Calculated properties

Crystal & System & Theory & Remark & Mean H-N ICOHP for added hydrogen bonded to 1 N [eV] & Mean ICOBI per H–N bond, added H with 1 N neighbors \\
\hline
rearranged NH2- and NH-terminated amorphous Si3N4 surface at an adsorbed HCl coverage of 6.9 nm⁻² & surface unit cell of 1.16 nm² & r2SCAN+rVV10 & a rebuilt layer, which a real surface needn't reach; from a provisional projection; one patch of a glass that a learned potential made & -8.42 & 0.79 \\